Compound; Symmetry; Theory; Calculated bandgap [eV]
CaAg2Au4; I4/mmm, tetragonal; r²SCAN; 0.00
Ce2AgS4; Fdd2; HSE06; 0.00
FeIn2Te4; I-42m; r2SCAN+rVV10; 0.53
MnFe2Rh3; P4/mmm, tetragonal; HSE06; 0.00
LaNiAs2; Cmcm, orthorhombic; r²SCAN; 0.00
GdYCu2O2Se2; P4mm; HSE06; 2.44
Ni2PdSe4; P-1, triclinic; HSE06; 0.00
wolframite-type manganese molybdate; -; r2SCAN+U; 1.80
CsNiPO4·6H2O; F-43m; r2SCAN+U; 5.04
Li2Co3F8; C2/m, monoclinic; HSE06; 4.76
C7H11N3O4; P21, monoclinic; r2SCAN+rVV10; 4.27
C16H17NO4S2; P-1, triclinic; HSE06; 3.07
YMg3Ni8; R3m, rhombohedral; r²SCAN; 0.00
Ba2In7Si; P-4m2; r²SCAN; 0.00
KAuBr2Cl2; C2/c, monoclinic; HSE06; 2.34
TlCaCeBr6; P-31c; HSE06; 4.52